ωB97X-D3(BJ) run on WOCl4···GeH3 pre-reaction complex for gas-phase abstraction leading to WOCl3 + GeH3Cl, 2S+1 = 2 finished: W-Cl bond length (bond that breaks during the reaction) = 2.30 Å, Mayer bond order of the W–Cl bond broken in the reaction = 1.08, Ge–Cl separation for the bond created by the reaction = 3.32 Å, Mayer bond order for the germanium–chlorine bond established in the course of the reaction = 0.00
ωB97X-D3(BJ) run on WO2Cl2·(CH3)3CNH2 reactant complex preceding gas-phase protolysis to WO2((CH3)3CNH)Cl + HCl, S = 0 finished: W-Cl bond length (bond that breaks during the reaction) = 2.36 Å, Mayer bond order of the W–Cl bond broken in the reaction = 0.89, H-N bond length (bond that breaks during the reaction) = 1.02 Å, Mayer bond order of the H–N bond broken in the reaction = 0.95, W–N separation for the bond created by the reaction = 2.27 Å, Mayer bond order for the tungsten–nitrogen bond established in the course of the reaction = 0.47